With DFT-PBE, we obtain for IrCaS₂O (space group Cmcm, #63) a cell volume per atom of 16.6 Å³ per atom.

With DFT (r2SCAN), we obtain for RuWCN (space group P-6m2) an electronic density of states near the Fermi level (within about 0.2 eV) of 0.640 states/eV per atom.

With DFT-PBE, we obtain for PbRuS4 (space group Cmmm) (remark: doubtful) a max. atomic spin moment m_s of 0.361 μ_B.

With RPBE, we obtain for HfTaZr2Si4 (space group Pmmm) (remark: doubtful: it includes the strain energy of another functional's geometry) a ΔH_f of -0.42 eV atom⁻¹.